Simulation summary

Compound & Symmetry & Case & Theory & Remark & Substitution energy [eV] \\
\hline
In4PAsSb2 & P3m1 & Bi substituting for As, 1 in 4 & HSE06 & doubtful: it includes the strain energy of another functional's geometry & 0.7 \\
stannite Cu2CdGeSe4 & I-42m & B substituting for Ge, 1 in 8 & r²SCAN & - & 0.8 \\
L12 Ni3Sn & Pm-3m, cubic & niobium substituting for tin, 1 out of 8 & GGA-PBEsol & - & -0.5 \\
orthorhombic Ta2Nb10Sn3As & Pmmm, orthorhombic & gallium substituting for tin (next to 12 Nb), 1 out of 6 & GGA-PBEsol & - & 0.2 \\
fergusonite LaNbO4 & C2/c & Hf substituting for Nb, 1 in 4 & SevenNet-l3i5 (machine-learned potential) & doubtful & -0.3 \\
trigonal Zr6PtSb2 & P31m, trigonal & bismuth substituting for antimony, 1 out of 12 & GGA-PBEsol & - & 0.9 \\
KInS & Cmcm & As substituting for S, 1 in 12 & TM & doubtful: it includes the strain energy of another functional's geometry & 2.1 \\
orthorhombic ZnB4O7 & Cmcm, orthorhombic & germanium substituting for boron (site 1 of 2), 1 out of 16 & MACE-MPA-0 (machine-learned potential) & - & 3.5 \\